Computed values

With PBEsol on r2SCAN geometries, we obtain for the mean line of the regular Hf atoms 3 to 5.5 Å from the metal in the orthorhombic Hf0.5Zr0.5O2 in a stack of orthorhombic Hf0.5Zr0.5O2 between TiN(111) electrodes with 5.6 more O per nm² (remark: one small model of the interface; the oxide has a head-to-head domain wall; the frozen core made Hf's shifts 21% too large in test molecules) a standard deviation of the initial-state Hf 4f core-level shift across atoms of 0.11 eV.
Calculations on the mean line of the regular Hf atoms 3 to 5.5 Å from the metal in the amorphous HfO2 in a stack of TaN(001)/amorphous HfO₂/TaN(001) with an excess of 4.8 O atoms nm⁻² with PBEsol on r2SCAN geometries (remark: one small model of the interface; the stack has a lower, rebuilt form; the frozen core made Hf's shifts 21% too large in test molecules) yield a standard deviation of the initial-state Hf 4f core-level shift across atoms of 0.24 eV.